Simulation summary

amorphous InGaZnO4 (cooled at 270 K/ps), O atom (bonded to 1 Ga and 3 Zn; 3.59 Å from the defect) at an O vacancy holding two H (charge +2; as one H on metal and a hydroxyl; the missing O was bonded to 2 In, 1 Ga and 1 Zn; nearest metals Ga at 1.7 Å, Zn at 2.2 Å, In at 2.3 Å, In at 2.3 Å and In at 3.7 Å) by HSE06 on r2SCAN geometries (remark: such values missed their lab check; a learned potential made the glass) => ¹⁷O quadrupole coupling constant (C_Q) -4.33 MHz